Compound	Space group	System	Method	Remark	Total magnetization of the cell [Bohr magnetons]	Highest spin magnetic moment among all atomic sites [Bohr magnetons]
CdMgSTe	No. 24	neutral missing magnesium atom (VMg), 32-atom cell	r2SCAN+rVV10	doubtful	0.425	0.128
Re₂K₄OCl₁₀	No. 69	technetium at the rhenium position (TcRe), 1 in 4	DFT (PBEsol)	not the ground state; doubtful: the cells may be in different spin or electronic states, so their differences needn't come from the stated change	2	1.098
ilmenite-type zinc metagermanate	-	iron at the zinc position (FeZn), 1 in 8	DFT-LDA	-	4.074	3.556
Zn3SeTe2	Pmm2	Bi substituting for Te (site 2 of 3), 1 in 8	hybrid DFT (HSE06)	doubtful	0.000	0.000